First-principles data

tetragonal CuIn₃P₂Te₂ in P-4m2 by Boltzmann equation in r2SCAN → fraction of the phonon thermal conductivity carried by interband tunneling at 300 K (r2SCAN BTE) 0.42 %, lattice thermal conductivity anisotropy ratio κ_max/κ_min at 300 K (BTE, r2SCAN) 1.68, worst-direction phonon thermal conductivity kph at 300 K (Boltzmann transport, r2SCAN) 7.57 W/m·K, average frequency-normalised phonon linewidth at 300 K (Boltzmann transport, r2SCAN) 0.74 %, average κL (r2SCAN, 300 K) 11.0 W/m·K
Ga2AlAsTe3 in Cm by HSE06 → mean atomic volume 29 Å³ per atom
tetragonal Ca₂O₄Zr in P4₁22 by r2SCANh → electronic contribution to the dielectric constant 3.37, lowest optical phonon frequency ω_opt(Γ) 95 cm^-1, wavenumber of the highest vibrational mode at the Brillouin zone center with TO–LO splitting 675 cm^-1
beta-NV₂ by r²SCAN → rigidity modulus 151 GPa, modulus of elasticity in tension 385 GPa
monoclinic Ge₄O₁₂TiZr₃ (101) in Pm by r²SCAN → surface formation energy 0.8 J/m²
Cu2MgSnTe4 in I-42m, temperature: 600, carriers: electrons, doping: 19 by phonons at Γ and the response to a field (r2SCAN+rVV10) → static dielectric constant used in AMSET 13.6, polar phonon effective energy ħω_eff 24 meV
orthorhombic EuO₄Tm₂ in Pnma by r²SCAN → bulk elastic modulus 134 GPa
tetragonal FePd₈ (110) in I4/mmm by r²SCAN → workfunction 4.9 eV